Calculated properties

With r²SCAN+rVV10, we obtain for a self-trapped hole in Al2SbAs (space group P-4m2) (remark: no self-trapped carrier was found) a trapping energy of 0.00 eV.
With r²SCAN, we obtain for the (100) facet of La3Pt4Ga4 (space group Immm) (top layer La3Pt4Ga4, then La3Pt4Ga4) an outer atoms move out from slab middle (Pt) of -0.13 Å and an outer atoms move out from slab middle (Ga) of 0.13 Å.